Simulation summary

When the (112̄0) surface of LaLuO₃ [No. 156] (7.5 Å slab) is calculated with PBE+D3, the surface energy is 1.27 J/m².
When the (110) surface of HfSiO₄ [No. 216] (5.8 Å slab) is calculated with PBE, the surface energy is 0.52 J/m².
We ran revPBE on the (110) surface of GaP (9.7 Å slab) and found that its surface energy is 0.65 J/m². When the (110) surface of GaP (F-43m) is measured, the surface energy is 1.9 J/m² (zinc-blende, (110) face).
When the (010) surface of Sc2TiSiO7 [Cm] (8.8 Å film) is calculated with PBE, the surface energy is 1.15 J/m².
We ran r2SCAN on the (001) surface of NbPSe [No. 71] (12.4 Å slab) and found that its surface energy is 1.05 J/m².
When the (110) surface of TiVGe4 [F222] (6.5 Å film) is calculated with LDA (remark: doubtful: it includes the strain energy of another functional's geometry), the surface energy is 1.48 J/m².
We ran LDA on the (111) surface of Cu3Au-type TiZn₃ (4.5 Å slab) (remark: doubtful: it includes the strain energy of another functional's geometry) and found that its surface energy is 1.58 J/m².
When the (100) surface of YRu₂P₂ [No. 139] (4.0 Å slab) is calculated with r2SCAN+SOC (remark: doubtful: it includes the strain energy of another functional's geometry), the surface energy is 2.04 J/m².
We ran revTPSS on the (100) surface of marcasite-type RuSb₂ (15.0 Å slab) (remark: doubtful: it includes the strain energy of another functional's geometry) and found that its surface energy is 1.91 J/m².
We ran PET-MAD-S 1.6 (machine-learned potential) on the (112̄0) surface of LiCuClBr [No. 156] (5.8 Å slab) and found that its surface energy is 0.11 J/m².
When the (100) surface of ordered PtSn₀.₅Si₀.₅ [No. 31] (7.2 Å slab) is calculated with PBEsol, the surface energy is 1.41 J/m².
We ran r2SCAN on the (001) surface of CrB-type CaSi [No. 63] (9.7 Å slab) (remark: doubtful: it includes the strain energy of another functional's geometry) and found that its surface energy is 0.80 J/m².